K/Nb co-doped perovskite BaTiO3 (4 K_Ba + 4 Nb_Ti per 8 f.u.), single quasi-random supercell, zero stress by DFT-PBEsol (remark: not checked against measurements) → energy with respect to 0.5 BaTiO3 + 0.5 KNbO3 in their perovskite phases 46.9 meV per formula unit